DFT results

According to r2SCAN+rVV10, orthorhombic KSr₂NpCl₈ (Pmmm) has an electron effective mass along the a axis of 9.1 m_0.

According to r²SCAN, orthorhombic NiPt₃Al₂ (Cmmm) has a shortest Pt–Al bond length of 2.59 Å and a shortest Ni–Pt bond length of 2.64 Å.

According to r2SCAN+rVV10, monoclinic NiPdNbTe₃ (P2₁/m) has a resistivity–mean free path product along the worst axis of 140 ×10⁻¹⁶ Ω m².

At the r2SCAN+rVV10 level, orthorhombic RaGdAgTe₃ (Cmcm) shows a highest spin moment in any atom-centred sphere of 7.02 μB, an avg. spin splitting (VBM − 1 eV to VBM) of 0.010 eV, an average spin splitting in the lowest 1 eV of unoccupied states of 0.003 eV and an energy difference E_non-AM − EAM between the most stable non-altermagnetic and altermagnetic orders of -0.1 meV per magnetic atom.

According to r²SCAN, Ba2PdAu3Zn4 (P-4m2) has a formation enthalpy of -0.55 eV/atom.

According to r²SCAN, LaAuN (I4/mmm) has a bulk modulus K of 92 GPa.

At the r²SCAN level, orthorhombic Sr₄RhNbO₈ (Cmmm) shows a me* of 0.42 m_0.

At the r2SCAN + SOC level, Mn2FeIr (I-4m2) shows a magnetocrystalline anisotropy coefficient of 5.08 MJ/m³, a magnetic anisotropy energy (MAE) of 0.57 meV per magnetic atom, a μ₀H_K of 18 T, a hardness parameter κ of 3.62, a theoretical limit of the magnetic energy product (BH)_max of 97 kJ/m³ and a spin magnetization μ₀M of 0.70 T.